DFT results

formula	case	theory	remark	E_seg,min (from a bulk Ir substitutional site, negative if bound) [eV]
W at the Σ3 symmetric tilt boundary with (112) boundary plane and [1-10] tilt axis in fcc Ir	Γ = 1/0.72 atoms/nm²	PBEsol	the same calculation in r2SCAN missed its lab check	0.08